First-principles data

At the r2SCAN+rVV10 level, RbC6HO4Cl2·2H2O [P21/c] shows a density-of-states mass of conduction electrons of 6.9 mₑ, a conduction band effective density of states Nc at 300 K of 4.6e+20 cm^-3, an energy difference between the first and second conduction bands of 0.00 eV, a hole mass of 9.6 mₑ, a hole DOS mass mdh of 9.8 mₑ and an effective density of states in the valence band at 300 K of 7.8e+20 cm^-3. According to r²SCAN, Zr4Cu3 [I4/mmm] has an elastic shear modulus of 46.6 GPa, a Young modulus of 123 GPa, a Poisson ratio of 0.32, a ρ_calc of 7.25 g/cm³, a bulk modulus of 117 GPa and a universal anisotropy index (5G_V/GR + KV/KR − 6) of 0.51. According to r²SCAN, HfTl2Te3O12 [R-3m] has an E_form of -1.52 eV/atom. According to r²SCAN, SnIn3Mg3 [P63/m] has an EFG Vzz (Mg) of -0.24 ×10²¹ V/m², an EFG asymmetry parameter η at the Mg site of 0.84, a magnitude of the Mg quadrupole coupling constant of 1.17 MHz, a maximum magnesium nuclear quadrupole resonance (NQR) frequency of 0.318 MHz, an EFG Vzz (In) of -6.97 ×10²¹ V/m² and an EFG asymmetry parameter η at the In site of 0.15. According to HSE, InZnTlF6 [Imma] has a theoretical lowest direct bandgap of 6.03 eV, a theoretical Eg^SOC of 5.64 eV and a theoretical SOC-corrected minimum direct gap of 5.74 eV. At the r2SCAN+rVV10 level, C20H20Br4I2N4 [P-1] shows a single-crystal elastic constant C11 of 16.5 GPa, a single-crystal elastic constant C12 of 9.2 GPa, a single-crystal elastic constant C13 of 8.6 GPa, a single-crystal elastic constant C22 of 34.1 GPa, a single-crystal elastic constant C23 of 12.9 GPa and a single-crystal elastic constant C33 of 18.4 GPa. At the r²SCAN level, Al3PdTi6 [P21/m] shows an occupation n_3d per Ti atom of 2.9, a Ti 3d-band center vs. EF (occupied states) of -1.31 eV, an occupation n_4d per Pd atom of 9.2, a Pd 4d-band center vs. EF (occupied states) of -3.64 eV, an occupation n_3p per Al atom of 2.5 and an Al 3p-band center vs. EF (occupied states) of -2.70 eV. According to r²SCAN, AuPtPdMg [Pmmm] has an optical reflectivity R at 450 nm of 61 %, an optical reflectivity R at 550 nm of 62 %, an optical reflectivity R at 633 nm of 59 % and an optical reflectivity R at 650 nm of 59 %. At the r²SCAN level, CoFeHf4 [I422] shows an EFG Vzz (Hf) of 21.6 ×10²¹ V/m², an EFG asymmetry parameter η at the Hf site of 0.76, a magnitude of the Hf quadrupole coupling constant of 1757 MHz, a maximum hafnium nuclear quadrupole resonance (NQR) frequency of 353 MHz, an EFG Vzz (Fe) of -4.21 ×10²¹ V/m² and an EFG asymmetry parameter η at the Fe site of 0.09. At the r²SCAN level, BaSr2Ag4 [Immm] shows an elastic shear modulus of 15.0 GPa, a Young modulus of 39.0 GPa, a Poisson ratio of 0.30, a ρ_calc of 5.71 g/cm³, a bulk modulus of 32.2 GPa and a universal anisotropy index (5G_V/GR + KV/KR − 6) of 0.23. According to r2SCAN+rVV10, Nb3Br7Cl [P3m1] has an EFG Vzz (Nb) of -2.74 ×10²¹ V/m², an EFG asymmetry parameter η at the Nb site of 0.72, a magnitude of the Nb quadrupole coupling constant of 21.2 MHz, a maximum niobium nuclear quadrupole resonance (NQR) frequency of 3.38 MHz, an EFG Vzz (Cl) of 1.65 ×10²¹ V/m² and an EFG asymmetry parameter η at the Cl site of 0.00. At the r2SCAN+rVV10 level, ZrCu4Te4 [I-42m] shows a NN Cu–Te separation of 2.59 Å and a NN Zr–Te separation of 2.74 Å.